Calculated properties

ωB97M-V/C-PCM//B3LYP-D4 gives the aqueous cleavage of the Hf-O bond of HfF3-OHf(OH)3 (a cluster model of HfO2) by HF2⁻ (3 further explicit waters, etchant at 1 mol/L, a path on which the metal first binds the new group) (remark: this method missed its lab check; includes the metal's uptake of water; the metal may hold too few waters; forms with a further bridge, which can be much lower, were left out) a Gibbs free energy of the product complex relative to the separated reactants at 25 °C of -251.8 kJ/mol.
PBE0-D3(BJ)/SMD//B3LYP-D4 gives the aqueous cleavage of the Si-P bond of Si(OH)3-PH2 (a cluster model of phosphorus-doped silicon) by F⁻ (3 further explicit waters, etchant at 1 mol/L, associative path) (remark: this method missed its lab check) a Gibbs free energy of the product complex relative to the separated reactants at 25 °C of -43.4 kJ/mol.
LC-ωPBE-D3(BJ)/SMD//B3LYP-D4 gives HF2⁻-mediated Si–N bond breaking in the Si(OH)3-NHSiH3 cluster model of silicon nitride in water (microsolvated with 1 extra H2O, 1 mol·L⁻¹ etchant, associative (via adduct)) (remark: this method missed its lab check; with so few waters the separated reactants lie too high, so the etchant seems too reactive) a Gibbs free energy of the product complex relative to the separated reactants at 25 °C of -14.6 kJ/mol.
LC-ωPBE-D3(BJ)/SMD//B3LYP-D4 gives the aqueous cleavage of the Si-Si bond of Si(NH2)3-SiH3 (a cluster model of silicon-rich nitride) by water (3 further explicit waters, in pure water, associative path) (remark: this method missed its lab check) a Gibbs free energy of the product complex relative to the separated reactants at 25 °C of -120.1 kJ/mol.
r²SCAN-D4/SMD//B3LYP-D4 predicts that the aqueous cleavage of the Ge-Ge bond of Ge(GeH3)(OH)2-GeH3 (a cluster model of germanium) by F⁻ (4 further explicit waters, etchant at 1 mol/L, associative path) (remark: this method missed its lab check) has a Gibbs free energy of the product complex relative to the separated reactants at 25 °C of 32.0 kJ/mol.
PBE0-D3(BJ)/SMD//B3LYP-D4 gives the aqueous cleavage of the Si-N bond of Si(NHSiH3)(NH2)2-NHSiH3 (a cluster model of silicon nitride) by two HF (3 further explicit waters, etchant at 1 mol/L, its parts already together, associative path) (remark: this method missed its lab check) a Gibbs free energy of the product complex relative to the separated reactants at 25 °C of -110.6 kJ/mol.
PBE0-D3(BJ)/SMD//B3LYP-D4 gives Si–O bond cleavage in Si(OSiH3)(OH)2-OH (SiO2 cluster model) by HF with H3PO4 in aqueous solution (associative route in 1 M pre-associated etchant with 3 extra explicit solvent waters) (remark: this method missed its lab check) a Gibbs free energy of the product complex relative to the separated reactants at 25 °C of 0.2 kJ/mol.
LC-ωPBE-D3(BJ)/SMD//B3LYP-D4 gives the Si-Si bond-breaking attack of OH⁻(aq) on the SiH(SiH3)2-SiH3 cluster model of silicon (microsolvated with 1 extra H2O, 1 mol·L⁻¹ etchant, associative (via adduct)) (remark: this method missed its lab check; with so few waters the separated reactants lie too high, so the etchant seems too reactive) a Gibbs free energy of the product complex relative to the separated reactants at 25 °C of -54.6 kJ/mol.
r²SCAN-D4/SMD//B3LYP-D4 predicts that the aqueous cleavage of the Si-Sb bond of SiH2(OH)-SbH2 (a cluster model of antimony-doped silicon) by water (helped by NH3) (3 added explicit waters, c(etchant) = 1 mol/L, along the associative path) (remark: this method missed its lab check) has a Gibbs free energy of the product complex relative to the separated reactants at 25 °C of -51.7 kJ/mol.
r²SCAN-D4/SMD//B3LYP-D4 gives the Si–H bond of SiH2(CH3)–H, a cluster model of hydrogen-rich SiC or SiCO, cleaved by OH⁻ in water (3 added explicit waters, c(etchant) = 1 mol/L, along the associative path) (remark: this method missed its lab check) a Gibbs free energy of the product complex relative to the separated reactants at 25 °C of -76.0 kJ/mol.
ωB97M-V/SMD//B3LYP-D4 predicts that HF-induced splitting of Zr(OH)F2-OZr(OH)3 (ZrO2 model cluster) at its Zr–O bond under aqueous conditions (3 additional explicit water molecules, 1 M etchant, pathway in which the metal first binds the incoming group) (remark: this method missed its lab check; includes the metal's uptake of water; the metal may hold too few waters; forms with a further bridge, which can be much lower, were left out) has a Gibbs free energy of the product complex relative to the separated reactants at 25 °C of -103.8 kJ/mol.
PBE0-D3(BJ)/SMD//B3LYP-D4 gives the breaking of the Si-O bond in a cluster model of SiO2, SiF3-OSi(OH)3, on reaction with HF2⁻ in the aqueous phase (4 added explicit waters, c(etchant) = 1 mol/L, along the associative path) (remark: this method missed its lab check) a Gibbs free energy of the product complex relative to the separated reactants at 25 °C of -43.8 kJ/mol.